CsZnSb [P-6m2] by hybrid DFT (HSE06) → ΔHf -0.5 eV per atom
Li₂BaBiP [I4mm] by hybrid DFT (HSE06) (remark: doubtful: it includes the strain energy of another functional's geometry) → ΔHf -0.8 eV per atom
Sb₄Te₄SeS [P2/m] by HSE06+D3(BJ) → ΔHf -0.2 eV per atom
InGa₄P₃As₂ [R3m] by DFT-PBEsol → ΔHf -0.3 eV per atom
HfIrCuAl [F4̄3m] by DFT (r2SCAN) → ΔHf -0.7 eV per atom
SnHfO3 [R-3c] by MACE-MPA-0 (machine-learned potential) → ΔHf -2.6 eV per atom
La₂AgAu [R3̄m] by AM05 → ΔHf -0.3 eV per atom
Li₃GaI₄ [I4/mmm] by DFT-PBEsol → ΔHf -1.1 eV per atom